Calculated properties

Within LDA on r²SCAN+rVV10 geometries, a free-standing (1̄11) slab of monoclinic (P21/c) HfO₂ with 6 cation layers (H₂O-covered faces (2 per face), doped with 2 La on Hf sites and 1 O vacancy per 44 Å² cell, dopants in the topmost cation layer) (remark: not checked against measurements; includes a lasting rearrangement of the host; sensitive to the arrangement of H) is found to have a change on doping in the vacuum-level step (face near the dopants minus far face) of -0.25 eV.

Within r²SCAN+rVV10, a free-standing (001) film of 6 cation layers cut from polar orthorhombic (Pca21) ZrO2 (polar axis c, 1×2 cell, with 2 × (OH⁻ added on the positive face and H⁺ added on the negative face), doped with 1 Nb for Zr and 1 N for O per 53 Å² cell, dopants in the outermost cation layer at the polarization's negative face) (remark: not checked against measurements; sensitive to the arrangement of H) is found to have a change on doping in the vacuum-level step (polarization's positive face minus polarization's negative face) of -1.07 eV.

Within r²SCAN+rVV10, a vacuum-separated Hf₀.₅Zr₀.₅O₂ (100) slab containing 6 cation planes and constructed from the non-centrosymmetric orthorhombic structure (space group Pca2_1) (polar c axis, Hf/Zr ordered in alternate planes, 1 × 2 lateral cell, clean slab, 2 substitutional Sc at Hf sites with 1 vacant O site per 51 Å² cell, dopants in the middle of the slab) (remark: not checked against measurements; the doped film is only metastable; includes a rearrangement of a face; its sign can depend on which middle layer the dopants took) is found to have a change on doping in the vacuum-level step (face with the higher vacuum level before doping minus face with the lower vacuum level before doping) of -0.25 eV.

Within PBEsol on r²SCAN+rVV10 geometries, a vacuum-separated Hf₀.₅Zr₀.₅O₂ (100) slab containing 6 cation planes and constructed from the non-centrosymmetric orthorhombic structure (space group Pca2_1) (polar c axis, Hf/Zr ordered in alternate planes, 1 × 2 lateral cell, clean slab, 1 substitutional Be at Hf sites with 1 vacant O site per 51 Å² cell, dopants in the middle of the slab) (remark: not checked against measurements; the doped film is only metastable; includes a rearrangement of a face; its sign can depend on which middle layer the dopants took) is found to have a change on doping in the vacuum-level step (face with the higher vacuum level before doping minus face with the lower vacuum level before doping) of 0.55 eV.

Within r²SCAN+rVV10, a freestanding (101)-oriented tetragonal HfO₂ (P42/nmc) thin film with a thickness of 6 cation layers (indexed on a 3.6 × 3.6 × 5.2 Å cell, with 2 H2O taken up on each face, doped with 2 Al for Hf and 1 O vacancy per 45 Å² cell, dopants in the second cation layer at the face with the lower vacuum level before doping) (remark: not checked against measurements; includes the doped film's leaving its phase; sensitive to the arrangement of H) is found to have a change on doping in the vacuum-level step (face with the higher vacuum level before doping minus face with the lower vacuum level before doping) of 2.58 eV.

Within LDA on r²SCAN+rVV10 geometries, a freestanding (101)-oriented tetragonal ZrO₂ (P42/nmc) thin film with a thickness of 6 cation layers (indexed on a 3.6 × 3.6 × 5.2 Å cell, with 2 H2O taken up on each face, doped with 2 Gd for Zr and 1 O vacancy per 45 Å² cell, dopants in the outermost cation layer) (remark: not checked against measurements; sensitive to the arrangement of H) is found to have a change on doping in the vacuum-level step (face near the dopants minus far face) of -1.16 eV.

Within LDA on r²SCAN+rVV10 geometries, a freestanding (101)-oriented tetragonal Hf₀.₅Zr₀.₅O₂ (P42/nmc) thin film with a thickness of 6 cation layers (indexed on a 3.6 × 3.6 × 5.2 Å cell, Hf and Zr in alternate planes, with 2 H2O taken up on each face, doped with 1 Ge for Hf per 45 Å² cell, dopants in the middle layers) (remark: not checked against measurements; sensitive to the arrangement of H; its sign can depend on which middle layer the dopants took) is found to have a change on doping in the vacuum-level step (face with the higher vacuum level before doping minus face with the lower vacuum level before doping) of -0.08 eV.